With PBEsol on rescaled r2SCAN geometries, we obtain for mode I cleavage on (110) in cerium oxide CeO₂ (Fm3̄m, cubic) (fluorite phase, cleavage across a 1.92 Å interlayer gap, exposing cerium and oxygen on each face) (remark: not checked against measurements; may depend on the slab's thickness) a relaxed work of separation (both faces together, in the 1×1 cell) of 2.31 J/m².
With DFT-r2SCAN, we obtain for mode I cleavage on (001) in SiO₂ (P4₁2₁2, tetragonal) (α-cristobalite structure, cut between atomic planes 0.79 Å apart, with O outermost on both sides) (remark: not checked against measurements; may depend on the slab's thickness; the slab may have begun to change phase, so it may depend on the thickness) a relaxed work of separation (both faces together, in the 1×1 cell) of 4.41 J/m².
Calculations on mode I cleavage on (112̄0) in Hf (P6₃/mmc, hexagonal) (bulk interplanar distance at the cut d = 1.60 Å) with DFT-r2SCAN (remark: not checked against measurements; r2SCAN probably overstates the clean faces' magnetism) yield a relaxed work of separation (both faces together, in the 1×1 cell) of 4.03 J/m², a rigid work of separation (both faces together, unrelaxed) of 4.35 J/m², a peak traction (in rigid separation) of 20.5 GPa, an opening at the peak traction of 0.8 Å and a rigid work of separation per broken bond of 0.63 eV.